DFT results

| crystal | symmetry | system | theory | remark | γ_surf [J/m2] | lab value |
|---|---|---|---|---|---|---|
| Sn | Fm-3m | (110) surface, 5.1 Å film | DFT-r2SCAN | - | 0.29 | Sn (I41/amd): mean surface energy 0.685 J/m² (solid-vapour, at the melting point) |
| PdAu | P-6m2 | (11-20) surface, 7.0 Å thick layer | DFT-PBE | doubtful: it includes the strain energy of another functional's geometry | 1.24 | - |